Calculated properties

[r2SCAN] MgCdZn2S4 [Amm2, #38]: first-shell Cd bond distance (max.) = 2.516 Å
[PBEsol] Cd2SSe [Pm, #6], ε_[100] = -1.5%, uniaxial: first-shell Cd bond distance (max.) = 2.639 Å, avg. transverse strain ε_T = 0.541 %
[PBEsol] Cd2HgS3 [Imm2, #44], -2.25% (001) biaxial strain: first-shell Cd bond distance (max.) = 2.514 Å, ε_zz (z normal to the (001) plane) = 3.300 %
[PBEsol] CdHg2Te3 [C2, #5], ε_[100] = +1.5%, uniaxial: first-shell Cd bond distance (max.) = 2.921 Å, avg. transverse strain ε_T = -0.456 %
[PBE+D3(BJ)] Cd2Hg2Cl3I5 [Pmm2, #25], +2% (001) biaxial strain: first-shell Cd bond distance (max.) = 2.819 Å, ε_zz (z normal to the (001) plane) = -3.911 %
[PBE] Mg2Cd3STe4 [Cm, #8], ε_[010] = -1.6%, uniaxial: first-shell Cd bond distance (max.) = 2.867 Å, avg. transverse strain ε_T = 0.540 %
[rev-vdW-DF2] Mg2CdSn5Se8 [Pm, #6], +2.4% (001) biaxial strain: first-shell Cd bond distance (max.) = 2.760 Å, ε_zz (z normal to the (001) plane) = -1.316 %
[PBE] Cd4S3Se [Amm2, #38], ε_[010] = -1.5%, uniaxial: first-shell Cd bond distance (max.) = 2.654 Å, avg. transverse strain ε_T = 0.526 %
[PBEsol] Pt3Cd3Ga2 [Pmm2, #25], 4 GPa (remark: doubtful): first-shell Cd bond distance (max.) = 2.983 Å
[PBE+D3(BJ)] CdZnCl4 [C2/m], +2.4% biaxial strain in the (100) plane: first-shell Cd bond distance (max.) = 2.666 Å, ε_zz (z normal to the (100) plane) = -2.006 %
[r2SCAN] CdHgSeTe [Pmm2, #25]: first-shell Cd bond distance (max.) = 2.821 Å
[PBE+D3(BJ)] CdPTe3 [C2/m, #12], +1.2% (001) biaxial strain: first-shell Cd bond distance (max.) = 3.031 Å, ε_zz (z normal to the (001) plane) = -0.604 %
[PBEsol] NaLaZn2Cd2P4 [Pm, #6], ε_[010] = +1%, uniaxial: first-shell Cd bond distance (max.) = 2.623 Å, avg. transverse strain ε_T = -0.276 %
[r2SCAN] MgCd2Se3 [P2_1, #4], ε_[010] = +0.5%, uniaxial: first-shell Cd bond distance (max.) = 2.663 Å, avg. transverse strain ε_T = -0.175 %
[PBEsol] CdHgPBr [Pmm2, #25], 2 GPa: first-shell Cd bond distance (max.) = 2.746 Å, ΔV/V_0 = -4.947 %
[PBE] Pb5CdTe6 [C2/m, #12], ε_[010] = +1.5%, uniaxial: first-shell Cd bond distance (max.) = 3.141 Å, avg. transverse strain ε_T = -0.466 %
[PBE] MgCd4Te5 [Imm2, #44], +2.4% (010) biaxial strain: first-shell Cd bond distance (max.) = 2.906 Å, ε_zz (z normal to the (010) plane) = -1.947 %
[PBE] CdHg5Te6 [C2], +3% biaxial strain in the (001) plane: first-shell Cd bond distance (max.) = 3.011 Å, ε_zz (z normal to the (001) plane) = -1.230 %
[PBEsol] Ni4Cd3Ge3 [P2/m, #10], 20 GPa: first-shell Cd bond distance (max.) = 2.997 Å, ΔV/V_0 = -11.40 %
[PBE] Mg2Cd2SeTe3 [Amm2, #38], ε_[001] = -1%, uniaxial: first-shell Cd bond distance (max.) = 2.858 Å, avg. transverse strain ε_T = 0.394 %
[PBEsol] MgCd2ZnSe4 [Amm2], -2.4% uniaxial strain along [100]: first-shell Cd bond distance (max.) = 2.644 Å, avg. transverse strain ε_T = 0.816 %